Calculated properties

Crystal; System; Method; Remark; Result
surface reaction Mo(CO)4* → Mo(CO)3* + CO* on tetragonal MoSi2(110) (Mo/Si termination); -; RPBE//rev-vdW-DF2; "a ligand is bound by another atom than usual; the top lies below the separated reactants or products"; activation barrier from the adsorbed reactant -0.11 eV
silicon (111) surface, initially bare with a (2×2) adatom and rest-atom structure, with 11.7 × 10¹⁴ Cl atoms/cm² adsorbed; 1.53 nm² supercell; r2SCAN+rVV10; a rebuilt layer, which a real surface needn't reach; "mean Bader charge before the modification (surface Si bonded to 1 Cl of the added atoms) 0.01 e; mean Bader charge after the modification (surface Si bonded to 1 Cl of the added atoms) 0.67 e; mean length of the intact back bonds to Si before the modification (surface Si bonded to 1 Cl of the added atoms) 2.385 Å; mean length of the intact back bonds to Si after the modification (surface Si bonded to 1 Cl of the added atoms) 2.347 Å"